Calculated properties

When ZrNbGaC (P-6m2) (ordered, space group P-6m2, 0% unlike pairs) is calculated with HSE06 hybrid DFT (remark: doubtful: it includes the strain energy of another functional's geometry), the ΔE relative to the P-6m2 ordered structure (33% unlike pairs) is 23.13 meV/atom.